{"formula": "adsorbed CCO on Rh(111) with preadsorbed CHC at 3.0 per nm²", "case": "lateral cell area: 1.01 nm²", "xc": "rev-vdW-DF2", "shortest C–Rh bond length between adsorbate and surface [Å]": 1.96, "C–C bond distance in the adsorbate [Å]": 1.39, "d(C–O) in the adsorbate [Å]": 1.19}